First-principles data

ordered Pt3Te1.5Se0.5 in R3, No. 146 by MS1 => energy of formation -0.25 eV/atom
Rb5CuSbAs in R3m, No. 160 by r²SCAN+D3(BJ)+SOC => energy of formation -0.45 eV/atom
Ag2SnSeSTe in Cc by HSE06 hybrid DFT => energy of formation -0.28 eV/atom
RbNaMg2P2 in P4mm by SG4 => energy of formation -0.55 eV/atom